DFT results

With r2SCAN+rVV10, we obtain for Co/InP(110) (single adatom, bare surface) (remark: the adatom is only metastable, as it can enter the surface; the adatom is metastable, as it's lower once it enters or rearranges the surface; it lies within the top layers, so is no ordinary adatom) a shortest distance to an P atom at the most stable adsorption site of 2.27 angstrom, an adatom height at the lowest-energy site, relative to the outermost atom of the clean surface of -0.52 angstrom, a Bader charge at the most stable site of 0.25 e and a magnitude of the adatom's Hirshfeld magnetic moment (spin only) at the lowest-energy site of 1.47 μB.